Calculated properties

With r2SCAN, we obtain for a (001)-oriented Y2IrSi2 surface (C2/m, no. 12) (outermost layer Y, subsurface Si) a tensile surface stress averaged over directions of 1.3 N/m.
With HSE06, we obtain for In incorporated on the Ga sublattice adjacent to O incorporated on the N sublattice in wurtzite GaN a binding energy (positive if they attract) (Fermi level at the valence band's top) of 0.13 eV, a binding energy (positive if they attract) (Fermi level at mid-gap) of 0.13 eV, a binding energy (positive if they attract) (Fermi level at the conduction band's bottom) of 0.13 eV and a binding energy (positive if they attract) (between neutral defects) of 0.13 eV.